DFT results

| crystal | case | theory | remark | core-level O 1s binding-energy shift (relative to its element's mean in the defect-free film) [eV] |
|---|---|---|---|---|
| amorphous Ga-Zn oxide (Ga:Zn = 1:1) | O atom (neighbours Ga at 1.84 Å (which has 4 O), Ga at 1.93 Å (5 O), Zn at 2.12 Å (3 O), Zn at 2.23 Å (4 O); 2.57 Å from the defect) at interstitial H (charge -1; as H on metal; nearest metals Zn at 1.7 Å, Zn at 1.7 Å, Zn at 2.8 Å, Zn at 3.1 Å and Ga at 3.2 Å) | r2SCAN ΔSCF | not checked against measurements; a learned potential made the glass; usually not the lowest form at this charge; without the cell's charged background, about 0.2 eV higher per unit of positive charge | -0.45 |
| a-InZnO (In:Zn = 5:1) | O atom (of a hydroxyl; neighbours In at 2.22 Å (which has 6 O), In at 2.29 Å (5 O), In at 2.40 Å (6 O); H at 0.972 Å; 0.97 Å from the defect) at interstitial H (charge -1; as a hydroxyl; nearest metals Zn at 2.6 Å, In at 2.6 Å, In at 2.7 Å, In at 2.8 Å and In at 2.8 Å) | r2SCAN ΔSCF | a learned potential made the glass; it may ionize in a larger cell; metals trap two of the electrons, and in HSE06 such forms are almost never as stable as charge +1; includes a lasting rearrangement of the glass; without the cell's charged background, about 0.2 eV higher per unit of positive charge | 1.31 |